First-principles data

La2Ni2SnSiN2 [P21/m] (2 + 2 superlattice) was studied in DFT-HSE06, where its density of states within about 0.4 eV of the Fermi energy equals 0.308 states/eV per atom.